Computed values

* intermetallic HfTi2Fe6Sn3 [Immm]: LDA (remark: doubtful: it includes the strain energy of another functional's geometry) ΔE_mix vs. Fm-3m TiFe2Sn and Fm-3m HfFe2Sn 7.565 meV/atom